First-principles data

According to PBEsol, randomly distributed substitutional Sb on Si sites in cobalt silicide (CoSi₂) (Fm3̄m, cubic) (2.9 per 100 lattice sites, or 4% of the Si sites) has a minimum Sb–Sb nearest-neighbor distance of 2.86 angstrom, a closest Sb···Co contact of 2.38 angstrom, a closest Sb···Si contact of 2.70 angstrom, a minimum Co–Co nearest-neighbor distance of 3.59 angstrom, a closest Co···Si contact of 2.23 angstrom and a minimum Si–Si nearest-neighbor distance of 2.52 angstrom.